DFT results

According to HSE, GePdPt2 [Fmmm] has a D(E) averaged from about 0.4 eV below to about 0.4 eV above E_F of 0.208 states/eV per atom.
According to PBE0-1/3, Ca2Ga2O5 [Ima2] has a theoretical widest band gap in the vicinity of the Fermi level of 5.566 eV and a theoretical electronic gap between occupied and empty levels of 5.566 eV.
At the r²SCAN level, the neutral point defect P_{i} in Al5P4Sb [I-4] (40-atom supercell, referenced to the pure elements) shows a formation energy of 3.12 eV.
At the HSE level, a nanosheet of SSeSn shows a theoretical widest band gap in the vicinity of the Fermi level of 1.889 eV and a theoretical electronic gap between occupied and empty levels of 1.889 eV.
At the r²SCAN level, the point defect S_{N} (next to 6 Ti) in AlN3Ti2V2 [P63/mmc] (16.7% S-doped) shows a D(E) averaged from about 0.4 eV below to about 0.4 eV above E_F of 0.586 states/eV per atom.
According to BEEF-vdW, NbPtS3Te [Pm] has a D(E) averaged from about 0.4 eV below to about 0.4 eV above E_F of 0.445 states/eV per atom.
According to GGA-PBEsol, the (100) surface plane of Nb7Ti [I4/mmm] (6.9 Å thick layer) has a surface energy σ of 2.26 J/m2.
According to CAM-B3LYP, Al substituting for Ge (site 2 of 2) in Ge2Sb4S3Te5 [Cm] (1 in 6) (remark: doubtful) has a total spin moment m_s of the cell of 0.500 μB and a largest single-site spin moment (m_max) of 0.193 μB.